We ran DFT (LDA) on a (010)-oriented surface of Zr2ZnSi (Amm2) (film 5.7 angstroms in thickness) and found that its N(E) within ~0.2 eV of EF is 1.111 states/eV per atom.
When a (101) slab of BaCo2N2 (roughly 8 angstroms thick, using the ordered phase's crystallographic axes, outermost cobalt atoms replaced by zinc) is calculated with WC, the N(E) within ~0.2 eV of EF is 0.392 states/eV per atom, the spin polarisation near the Fermi level is -7.78 % and the highest spin magnetic moment among all atomic sites is 0.157 Bohr magnetons.
When a (10-10)-oriented surface of D019 WIr3 (P6_3/mmc) (film 19.0 angstroms in thickness) is calculated with DFT-PBEsol (remark: doubtful), the N(E) within ~0.2 eV of EF is 0.658 states/eV per atom.
We ran DFT-HSE06 on a (010) film of TiPd (about 11 Å thick (on the ordered crystal's own axes)) and found that its N(E) within ~0.2 eV of EF is 0.795 states/eV per atom.
When a (010)-oriented surface of Zr2CrN3 (Immm) (film 9.0 angstroms in thickness) is calculated with DFT-PBEsol, the N(E) within ~0.2 eV of EF is 0.265 states/eV per atom, the spin polarisation near the Fermi level is -53.00 % and the highest spin magnetic moment among all atomic sites is 2.569 Bohr magnetons.
We ran mBEEF on a (0001)-oriented surface of VMo4 (R-3m) (film 13.4 angstroms in thickness) and found that its N(E) within ~0.2 eV of EF is 0.835 states/eV per atom.
When Ca3PdNi (P2_1/m) is calculated with DFT-r2SCAN, the N(E) within ~0.2 eV of EF is 0.493 states/eV per atom.
We ran MS-B86bl on Co4Cu (R-3m) and found that its N(E) within ~0.2 eV of EF is 0.668 states/eV per atom, its spin polarisation near the Fermi level is -57.16 % and its highest spin magnetic moment among all atomic sites is 1.793 Bohr magnetons.
We ran mBEEF on the (100) surface of CaMnSb2 (P4/nmm) (8.6 Å film) (remark: not the ground state) and found that its N(E) within ~0.2 eV of EF is 0.493 states/eV per atom, its spin polarisation near the Fermi level is 40.41 % and its highest spin magnetic moment among all atomic sites is 3.542 Bohr magnetons.
We ran DFT-r2SCAN on the (010) surface of Y2Hf2N3 (C2/m) (5.0 Å film) and found that its N(E) within ~0.2 eV of EF is 0.623 states/eV per atom.
When a (11-20)-oriented surface of LaInAl (P-6m2) (film 11.9 angstroms in thickness) is calculated with DFT-PBEsol, the N(E) within ~0.2 eV of EF is 0.724 states/eV per atom.
When a (100)-oriented surface of MgIrGe (P4/nmm) (film 12.2 angstroms in thickness) is calculated with SCAN+rVV10, the N(E) within ~0.2 eV of EF is 0.510 states/eV per atom.